Simulation summary

With r²SCAN, we obtain for Co₂ZnIn₅ in P4₂/m a mean Bader basin volume (Co) of 14.5 Å³, a mean Bader basin volume (Zn) of 16.6 Å³ and a mean Bader basin volume (In) of 22.2 Å³.
Calculations on BiTiSe₂ in P2/c with r²SCAN yield a mean Bader basin volume (Bi) of 33.4 Å³, a mean Bader basin volume (Ti) of 9.9 Å³ and a mean Bader basin volume (Se) of 28.0 Å³.
Calculations on Lu₂Au₂Sn in P4₂/mnm with r²SCAN yield a mean Bader basin volume (Lu) of 14.8 Å³, a mean Bader basin volume (Au) of 26.2 Å³ and a mean Bader basin volume (Sn) of 28.1 Å³.
Calculations on Y₆Fe₂In in Immm with r²SCAN yield a mean Bader basin volume (Y) of 22.2 Å³, a mean Bader basin volume (Fe) of 29.5 Å³ and a mean Bader basin volume (In) of 45.9 Å³.